When HfVS2Se2 [P-3m1] is calculated with rVV10, the density of states within about 0.2 eV of the Fermi energy is 0.318 states/eV per atom, the spin polarization ratio near the Fermi energy is 74.45 %, the highest spin moment of any atom is 1.186 μ_B, the uniaxial magnetocrystalline anisotropy constant K_u (positive for easy axis) is -0.514 MJ/m³ and the μ_orb of the most magnetic element is -0.015 μ_B.
We ran r²SCAN on zirconium platinum germanide (ZrPtGe4) [P2/m, #10] (remark: doubtful: it relaxed to a cell whose proportions differ from the given one's by over 8%) and found that its density of states within about 0.2 eV of the Fermi energy is 0.467 states/eV per atom.